DFT results

gaseous Mo(NH2)2⁺, quartet, cation of: diamidomolybdenum | ωB97X-D3(BJ) | Mo–N interatomic distance (central atom to ligand): 1.883 Å | N–Mo–N valence angle: 113 deg
boron at the Σ5 [001](210) symmetrical tilt grain boundary in fcc copper, interstitial site, solute coverage 1.17 atoms/nm² | LAK + Landauer transport (remark: the same calculation in r2SCAN missed its lab check on pure metals' clean boundaries; may not be converged) | increase in resistance-area product over the clean boundary: 0.027 fΩ m² | resistance-area product: 0.172 fΩ m² | 1 − T̄ (T̄ = mean electron transmission probability): 16.6 % | ballistic Landauer conductance per unit area: 0.9630 ×10¹⁵ S/m²
diamond (carbon), O–vacancy pair (O_{C}–V_{C}), charge -2, spin 1, about Cs symmetry, nucleus: C with 3 C at 1.49 to 1.50 Å, with the most spin | DD-PBE0 on HSE06 geometries | ¹³C Fermi contact term a: 132 MHz | dipolar ¹³C hyperfine coupling constant T (A∥ = a_iso + 2T): 29.1 MHz | spin density integrated over the atom's Voronoi cell: 0.536 electrons
aluminum (110) surface, bare before adsorption, with 8.9 × 10¹⁴ N atoms/cm² adsorbed, reaction NH3(g) → N(surface) + 3/2 H2(g), lateral cell area of 0.90 nm² | r2SCAN+rVV10 (remark: this method missed its lab check; a rebuilt layer, which a real surface needn't reach) | mean energy of reaction for building up this coverage from zero: -1.01 eV